Simulation summary

DFT (LDA) run on RbGeVCl6 (P312), (11-20) surface, 9.8 Å film (remark: doubtful: it includes the strain energy of another functional's geometry) finished: E_surf = 0.3 J m-2
DFT (LDA) run on Sr5N2S2(110) (C2/m, monoclinic), slab thickness = 13.4 Å (remark: doubtful: it includes the strain energy of another functional's geometry) finished: E_surf = 0.7 J m-2
TM run on Ag5Al3 (C2/m), (100) surface, 4.6 Å film (remark: doubtful: it includes the strain energy of another functional's geometry) finished: E_surf = 1.3 J m-2
DFT-PBEsol run on AlIn8(100) (I4/mmm, tetragonal), slab thickness = 20.3 Å finished: E_surf = 0.5 J m-2
DFT-PBEsol run on PtGe2 (Pnnm), (110) surface, 4.2 Å film finished: E_surf = 1.0 J m-2
DFT-HSE06 run on AlPt2Mg(110) (P4/mmm, tetragonal), slab thickness = 4.1 Å (remark: doubtful: it includes the strain energy of another functional's geometry) finished: E_surf = 1.6 J m-2
SCAN run on Ag2SiTe3(010) (Imm2, orthorhombic), slab thickness = 6.5 Å (remark: doubtful: it includes the strain energy of another functional's geometry) finished: E_surf = 0.2 J m-2
r2SCAN+D3(BJ) run on VTi4N4(001) (I4/m, tetragonal), slab thickness = 6.3 Å finished: E_surf = 2.1 J m-2
rev-vdW-DF2 run on HP-SnPdLa(10-10), slab thickness = 13.1 Å (remark: doubtful: it includes the strain energy of another functional's geometry) finished: E_surf = 1.2 J m-2
r2SCAN+D4 run on GaIn2Sr4(10-11) (R-3m, rhombohedral), slab thickness = 4.8 Å finished: E_surf = 0.7 J m-2
DFT-PBEsol run on BaCuCoF6 (C2), (100) surface, 5.6 Å film finished: E_surf = 0.3 J m-2
optB88-vdW run on SrGeF6 (R-3m), (11-20) surface, 7.1 Å film finished: E_surf = 0.4 J m-2
DFT-r2SCAN run on SrLiP(11-20) (P-6m2, hexagonal), slab thickness = 8.5 Å finished: E_surf = 0.9 J m-2
DFT-r2SCAN run on Ga2Cu2LaMg(10-10) (P-3m1, trigonal), slab thickness = 11.0 Å finished: E_surf = 1.4 J m-2
DFT-HSE06 run on Pd3Pt4(100) (Immm, orthorhombic), slab thickness = 4.1 Å (remark: doubtful: it includes the strain energy of another functional's geometry) finished: E_surf = 1.9 J m-2
BEEF-vdW run on MnSrTeO6(11-20) (P312, trigonal), slab thickness = 7.6 Å (remark: doubtful: it includes the strain energy of another functional's geometry) finished: E_surf = 1.2 J m-2
DFT-PBEsol run on Sn2Ta(0001) (P6222, hexagonal), slab thickness = 4.9 Å finished: E_surf = 1.3 J m-2
r2SCAN+SOC run on ZnTa2Ti2(100) (Fmmm, orthorhombic), slab thickness = 6.9 Å finished: E_surf = 2.2 J m-2
DFT-r2SCAN run on BaO6Br2(110) (C2/c, monoclinic), slab thickness = 12.3 Å finished: E_surf = 0.3 J m-2
DFT (LDA) run on GaTi3(111) (Pm-3m, cubic), slab thickness = 6.9 Å (remark: doubtful: it includes the strain energy of another functional's geometry) finished: E_surf = 2.2 J m-2
DFT-HSE06 run on NiInO3(001) (Pnma, orthorhombic), slab thickness = 10.2 Å (remark: doubtful: it includes the strain energy of another functional's geometry) finished: E_surf = 1.2 J m-2
DFT-HSE06 run on Pd2SrSi2(100) (I4/mmm, tetragonal), slab thickness = 6.4 Å (remark: doubtful: it includes the strain energy of another functional's geometry) finished: E_surf = 1.0 J m-2
MACE-MPA-0 (machine-learned potential) run on Hf6CN5(100) (C2/m, monoclinic), slab thickness = 13.5 Å finished: E_surf = 1.3 J m-2
DFT-r2SCAN run on Ag3Al5 (Cm), (010) surface, 5.8 Å film finished: E_surf = 1.0 J m-2